Calculated properties

Calculations on BaBi$_3$ [Pm-3m, No. 221] with DFT (r2SCAN) (remark: doubtful) yield a mean Fermi speed of 7.116 10⁵ m/s. Calculations on Nb2RhCo [P4/mmm] with OFR2 (remark: doubtful) yield a mean Fermi speed of 3.829 10⁵ m/s. With HISS, we obtain for La$_2$IrAg [R-3m, No. 166] a mean Fermi speed of 4.866 10⁵ m/s. With DFT (PBEsol), we obtain for BaSrPt [P3m1, No. 156] (remark: doubtful) a mean Fermi speed of 3.738 10⁵ m/s. Calculations on CaY$_2$Ru [P4/mmm, No. 123] with OFR2 (remark: doubtful) yield a mean Fermi speed of 2.734 10⁵ m/s. Calculations on RuPtNi$_2$ [P4/mmm, No. 123] with DFT (LDA) (remark: doubtful) yield a mean Fermi speed of 2.917 10⁵ m/s. Calculations on Sc2ZrZn [P4/mmm] with optB88-vdW (remark: doubtful) yield a mean Fermi speed of 2.250 10⁵ m/s. With AM05, we obtain for BaSrMgPd [R3m, No. 160] (remark: doubtful) a mean Fermi speed of 3.806 10⁵ m/s. Calculations on AuCuSnBi [P3m1, No. 156] with DFT (LDA) (remark: doubtful) yield a mean Fermi speed of 7.992 10⁵ m/s. Calculations on Hf$_2$FeIn [P4/mmm, No. 123] with DFT (PBEsol) (remark: doubtful) yield a mean Fermi speed of 2.271 10⁵ m/s. With rev-vdW-DF2, we obtain for Ba2SrPd [Immm] (remark: doubtful) a mean Fermi speed of 3.061 10⁵ m/s. With vdW-DF3-opt1, we obtain for CuInSn$_2$ [P4/mmm, No. 123] (remark: doubtful) a mean Fermi speed of 8.913 10⁵ m/s. Calculations on Au2AgAl [P4/mmm] with hybrid DFT (HSE06) (remark: doubtful) yield a mean Fermi speed of 12.68 10⁵ m/s. With DFT (PBEsol), we obtain for Nb$_3$In [P4/mmm, No. 123] (remark: doubtful) a mean Fermi speed of 3.230 10⁵ m/s. Calculations on ScNi$_2$Zn [P4/mmm, No. 123] with TM (remark: doubtful) yield a mean Fermi speed of 4.266 10⁵ m/s. Calculations on Y$_2$PtAg [P4/mmm, No. 123] with WC yield a mean Fermi speed of 5.739 10⁵ m/s.